Simulation summary

compound & symmetry & case & functional & median phonon MFP for thermal transport [nm] & median heat-carrier speed [km s⁻¹] & median phonon scattering time for heat-carrying modes [ps] \\
\hline
Hf$_{5}$Ge$_{4}$ & Pnma & evaluated at temperature T = 300 K & DFT (r2SCAN) & 56 & 2.5 & 20 \\
CaMnSbO$_{6}$ & P$\bar{3}$1c & evaluated at temperature T = 600 K & r²SCAN+U & 12 & 2.9 & 3.5 \\
MgZrPt2Sb2 & I-42d & at 300 K & DFT (r2SCAN) & 82 & 2.2 & 32 \\
BaPr2MnS5 & I4/mcm & at 300 K & DFT (r2SCAN) & 14 & 2.3 & 5.9 \\
AlSnO(BO3) & Pnma & at 600 K & DFT (r2SCAN) & 23 & 3.3 & 7.2 \\
BaAlSi5O2N7 & P1 & at 600 K & DFT (r2SCAN) & 4.0 & 3.0 & 1.4 \\
BaBi$_{3}$Fe$_{3}$TiO$_{12}$ & R3 & evaluated at temperature T = 300 K & r²SCAN+U & 29 & 2.5 & 11 \\
Sr2BiAlSe5 & Cmc21 & at 300 K & r²SCAN+rVV10 & 15 & 1.6 & 9.2 \\
ordered Sc$_{0.125}$Al$_{0.875}$N & Cm & evaluated at temperature T = 600 K & DFT (r2SCAN) & 80 & 5.4 & 14 \\
LiSr$_{2}$NH$_{2}$ & Pnma & evaluated at temperature T = 300 K & DFT (r2SCAN) & 34 & 2.5 & 12 \\
Ca2HfZrN4 & P2/m & at 600 K & DFT (r2SCAN) & 4.8 & 3.7 & 1.6 \\
beta-WB & Cmcm & evaluated at temperature T = 600 K & DFT (r2SCAN) & 32 & 2.9 & 12 \\
KBa$_{4}$Sb$_{3}$O & I4/mcm & evaluated at temperature T = 300 K & r²SCAN+rVV10 & 25 & 1.8 & 13 \\
Li$_{2}$SnF$_{6}$ & P4$_{2}$/mnm & evaluated at temperature T = 300 K & DFT (r2SCAN) & 7.8 & 2.3 & 3.5 \\
ordered Mg$_{0.5}$Cd$_{0.5}$S & R3m & evaluated at temperature T = 300 K & DFT (r2SCAN) & 63 & 2.4 & 29 \\
orthorhombic antiperovskite Ca$_{3}$GeO & Pnma & evaluated at temperature T = 600 K & DFT (r2SCAN) & 1.5 & 2.2 & 0.73 \\
Ca$_{2}$MnAs$_{2}$ & Ibam & evaluated at temperature T = 600 K & DFT (r2SCAN) & 15 & 2.6 & 5.0 \\
Ca$_{5}$Sb$_{3}$F & I4/mcm & evaluated at temperature T = 600 K & r²SCAN+rVV10 & 5.1 & 2.3 & 2.1 \\
MgFe(CO$_{3}$)$_{2}$ & P$\bar{1}$ & evaluated at temperature T = 600 K & r²SCAN+U & 6.9 & 3.5 & 1.9 \\
MnGe(BO3)2 & R-3 & at 600 K & r²SCAN+U & 17 & 4.2 & 3.8 \\
LiPdGaF$_{6}$ & P$\bar{3}$1c & evaluated at temperature T = 300 K & DFT (r2SCAN) & 37 & 2.8 & 11 \\
YAl$_{3}$N$_{4}$ & Cm & evaluated at temperature T = 300 K & DFT (r2SCAN) & 59 & 3.9 & 15 \\
Pr2ZrS5 & Pnma & at 600 K & DFT (r2SCAN) & 16 & 2.6 & 5.3 \\
Ba$_{2}$H$_{3}$Br & P$\bar{3}$m1 & evaluated at temperature T = 300 K & DFT (r2SCAN) & 12 & 1.6 & 7.4 \\